{"compound": "Ca3Pt2Ag", "space_group": "P4/mmm", "method": "DFT (r2SCAN)", "nearest neighbours (Ca–Pt) [Å]": 2.98, "nearest neighbours (Ca–Ag) [Å]": 3.19}
{"compound": "Ti3Pd3GeSi2", "space_group": "P-62m", "method": "DFT (r2SCAN)", "mean interband ε2 from 800 to 2500 nm": 36}
{"compound": "Na2ZrBr6", "space_group": "P-31m", "method": "r2SCAN+rVV10 shifted to the HSE06 gap", "refractive index at 589 nm (across c)": 1.97, "refractive index at 589 nm (along c)": 1.98}
{"compound": "K3Ag2CoF9", "space_group": "P-1", "method": "r2SCAN+U", "volume [Å³/atom]": 15.3}
{"compound": "Mg6PdAu", "space_group": "I4/mmm", "method": "DFT (r2SCAN)", "electrons per atom (filled shells, Pd 4d)": 9.7, "band centre from the Fermi level (filled shells, Pd 4d) [eV]": -3.12, "electrons per atom (filled shells, Au 5d)": 9.8, "band centre from the Fermi level (filled shells, Au 5d) [eV]": -5.32}
{"compound": "jarosite-type NaV3(SO4)2(OH)6", "method": "r2SCAN+U", "other spins edge below the valence band top [eV]": 1.97, "other spins edge above the conduction band bottom [eV]": 1.34}
{"compound": "Cs6TlSb3", "space_group": "P21/m", "method": "r2SCAN+rVV10", "calculated least direct gap with spin-orbit coupling [eV]": 0.82}
{"compound": "La2RhGa", "space_group": "P21/m", "method": "DFT (r2SCAN)", "states at the Fermi level [per eV per atom]": 0.74}